Formula	Case	Method	Remark	Segregation energy from a substitutional site in bulk Ru (negative if bound) [eV]
Ga at the (10-12)[1-210] symmetric tilt grain boundary in hcp Ru	substituting for Ru 1.3 Å from the boundary plane, one solute atom per 0.69 nm²	r²SCAN	this method missed its lab check	-0.26